Calculated properties

Within LAK on r2SCAN geometries, an O atom (bonded to 2 Ga and 2 Zn; 3.20 Å from the defect) at an O vacancy holding one H (charge +1; as H on metal; the missing O was bonded to 1 Ga and 3 Zn; nearest metals Ga at 1.8 Å, Zn at 2.1 Å, Zn at 2.3 Å, Zn at 2.8 Å and Zn at 2.9 Å) in amorphous InGaZnO4 (cooled at 270 K/ps) (remark: such values missed their lab check; a learned potential made the glass) is found to have a C_Q(¹⁷O) of -2.40 MHz.